Calculated properties

Within HSE06+D3, rhombohedral yttrium scandate (YScO3) (R-3) is found to have a HSE06 maximum zone-center phonon frequency without the non-analytical term correction of 644 cm-1, a HSE06-calculated ratio of the strongest infrared line's strength to the summed strength of all lines of 32 %, a HSE06 I_IR of the most intense line of 1621 km/mol per formula unit and a HSE06 total integrated infrared absorption intensity per unit volume of 79.03 km/mol per Å³. the tetragonal RuTh3AsO5(104) surface (P4/nmm) was studied in r²SCAN, where its surface energy σ equals 1.1 J/m^2. NaNpSbO6 (P312) was studied in r²SCAN, where its heat of formation equals -2.2 eV per atom. Within r2SCAN+rVV10, the (001) surface of K2MnV2O7 (P42/mnm) (remark: may be polar) is found to have a surface energy σ of 1.0 J/m^2. Within r2SCANh, monoclinic Ga3GeSbSiSe3 (P21) is found to have a calculated direct gap E_g^dir of 1.91 eV, a calculated SOC-corrected band gap of 1.77 eV, a density of 4.91 g cm⁻³ and a formation energy with respect to competing phases of 75 meV atom⁻¹. Within r²SCAN, the elpasolite CrKCs2F6(111) surface (same facet, different termination) (remark: may be polar) is found to have a surface energy σ of 0.6 J/m^2. tetragonal ordered Mg0.5Hg0.5Te (I-42d) was studied in r2SCAN+rVV10, where its net magnetization equals 0.0 μ_B/atom. Within r2SCAN+U, monoclinic FeZnCa2Si4O12 (C2) is found to have a net magnetization of 0.0 μ_B/atom. Within r²SCAN, ZnBe4Se5 (I-4m2) is found to have an ε_elec from r2SCAN of 5.73. Within spin-polarised G₀W₀@r2SCAN, BaCuO2 (Cmcm) (start: r²SCAN) is found to have a lowest empty d level relative to the conduction band minimum (G0W0 on top of r²SCAN) of 0.00 eV. Within r²SCAN, tetragonal SnBa4 (P4/nbm) is found to have a density of 3.91 g cm⁻³, a cohesive energy (E_coh) of 2.64 eV per atom and a N(E_F) of 0.57 per eV per atom. Within PBEsol, cubic Al3Li12Si4 (I-43d) is found to have a calculated band gap E_g of 0.0 eV. orthorhombic W2Ta3Sb (Pmm2) was studied in r2SCAN+rVV10, where its average volume per atom equals 17 A^3/atom. Within r2SCAN+U, rhombohedral VGaO3 (R-3) is found to have a shear modulus μ of 89 GPa and a modulus of elasticity of 237 GPa. Within r2SCAN+rVV10, tetragonal Bi2InLi3 (I-42d) is found to have an ω_max(Γ) without LO-TO splitting of 317 cm-1, a frequency of the most intense IR-active mode of 210 cm-1, a fraction of the total IR intensity in the strongest line of 32 %, an IR intensity of the strongest mode of 691 km/mol per formula unit and a summed intensity of all IR-active modes per unit volume of 14.12 km/mol per Å³. tetragonal Ga2VNb2 (P4/mbm) was studied in r2SCAN+rVV10 (remark: the magnetic order is undecided), where its net magnetization equals 0.1 μ_B/atom.